[r2SCAN] Mg₂SnSe₄ (magnesium tin selenide) (space group I4̄2m): bulk modulus = 27 GPa